crystal; system; method; outward dipole moment of the cell with the products adsorbed, relative to the unreacted surface [e Å]
α-cristobalite SiO2(101) surface with 4.9 single silanols/nm²; "etch step (*O)2(*S)SiF + H(g) → (*O)2SiHF + *S• (H• breaking the Si-S back bond, from the Si side; S in place of one of the site's O neighbours), 1.63 nm² slab model"; r2SCAN+rVV10; 0.06
(2×1)-reconstructed Ge(100) surface with each dimer atom capped by a single H; "etch step (*Ge)2GeH2 + H(g) → (*Ge)GeH3 + *Ge• (H• breaking the Ge-Ge back bond; once the site has reacted with 1 H2), 1.28 nm² slab model"; r2SCAN+rVV10; -0.03